Computed values

Task: estimate the r2SCAN result for a Pt substitutional in cubic diamond (C) (in the q = +2 charge state).
Answer: direction-independent on-site spring constant k of platinum 48.4 eV/Å²

Task: estimate the PBEsol result for a Pt substitutional in Si (q = +1, 1 unpaired spin) (remark: rough, as its electronic state depends on the k-points).
Answer: minimum principal value of the onsite force-constant tensor Φ<sub>ii</sub> of the platinum atom 13.1 eV/Å², on-site IFC of Pt (intermediate axis) 13.1 eV/Å² and on-site IFC of Pt (stiffest axis) 14.9 eV/Å²